Simulation summary

SiH2I2 adsorbed on Si-terminated tetragonal WSi2(112) by detailed balance with unit sticking on optB88-vdW//rev-vdW-DF2 (remark: the same calculation in rev-vdW-DF2 missed its lab check on binding energies) → log10 of the rate constant for desorption in s⁻¹ at 200 °C 9.9, log10 of the rate constant for desorption in s⁻¹ at 300 °C 11.0, log10 of the rate constant for desorption in s⁻¹ at 400 °C 11.8
SiCl2 adsorbed on the (110) facet of tetragonal-phase MoSi2 terminated by molybdenum and silicon by detailed balance with unit sticking on optB88-vdW//rev-vdW-DF2 (remark: the same calculation in rev-vdW-DF2 missed its lab check on binding energies) → log10 of the rate constant for desorption in s⁻¹ at 200 °C -7.3, log10 of the rate constant for desorption in s⁻¹ at 300 °C -3.2, log10 of the rate constant for desorption in s⁻¹ at 400 °C -0.3
atomic Zn adsorbed on W(110) by detailed balance with unit sticking on rev-vdW-DF2 (remark: this method missed its lab check on binding energies) → log10 of the rate constant for desorption in s⁻¹ at 200 °C -1.8, log10 of the rate constant for desorption in s⁻¹ at 300 °C 0.9, log10 of the rate constant for desorption in s⁻¹ at 400 °C 2.8
Al(CH3CH(CH2)CH3)Cl2* on Al/Rh-terminated RhAl(110) by detailed balance with unit sticking on RPBE//rev-vdW-DF2 (remark: the same calculation in rev-vdW-DF2 missed its lab check on binding energies) → log10 of the rate constant for desorption in s⁻¹ at 200 °C 11.7, log10 of the rate constant for desorption in s⁻¹ at 300 °C 12.8, log10 of the rate constant for desorption in s⁻¹ at 400 °C 13.5